| Formula | Symmetry | Case | Theory | Remark | Result |
|---|---|---|---|---|---|
| alpha-Al₂O₃ | - | Ga substitutional on Al | r2SCAN meta-GGA | - | distance between Ga and its nearest neighbor O in the 0 charge state 1.89 Å; displacement of Ga from the lattice site in charge state 0 0.05 Å; distance between Ga and its nearest neighbor O in the -2 charge state 2.10 Å; displacement of Ga from the lattice site in charge state -2 0.50 Å |
| monoclinic ZrO2 | P21/c | Ga on Zr's site | r2SCAN meta-GGA | this charge state isn't settled | distance between Ga and its nearest neighbor O in the -2 charge state 1.95 Å; displacement of Ga from the lattice site in charge state -2 0.19 Å |
| rhombohedral LiNbO₃ | R3c | Ga substitutional on Li | DD-RSH-CAM | - | distance between Ga and its nearest neighbor O in the +2 charge state 1.96 Å; displacement of Ga from the lattice site in charge state +2 0.11 Å; distance between Ga and its nearest neighbor O in the +1 charge state 1.95 Å; displacement of Ga from the lattice site in charge state +1 0.13 Å |
| Aurivillius-phase SrBi₂Ta₂O₉ | Cmc2₁ | Ga substitutional on Bi | r2SCAN meta-GGA | - | distance between Ga and its nearest neighbor O in the 0 charge state 1.88 Å; displacement of Ga from the lattice site in charge state 0 1.53 Å; distance between Ga and its nearest neighbor O in the -2 charge state 2.28 Å; displacement of Ga from the lattice site in charge state -2 0.12 Å |